DFT results

ωB97X-D3(BJ) predicts that gaseous Ru(CO)4(py) (name: tetracarbonyl(pyridine)ruthenium) has a maximum C-Ru-N angle of 177 deg.